C2NbV2 (No. 166) by HSE → average DOS within approximately ±0.4 eV of the Fermi level 0.394 states/eV per atom
Bi2Ge2Se5 (No. 8), (010)-oriented surface, 8.6 Å thick film by r²SCAN → VBM depth below vacuum 4.76 eV
Cu4P2Sc, slab model of the (11-20) surface, film thickness ~8 Å, plane indexed on the ordered lattice, Au replacing the outermost Cu atoms by DFT-LDA → vacuum work function 5.24 eV
LaUAs2 (P4/mmm) by SevenNet-0 (machine-learned potential) → highest zone-center phonon frequency of the computed cell 162.2 cm-1, UAs–LaAs mixing energy (Fm-3m endmembers as reference) 50.91 meV atom⁻¹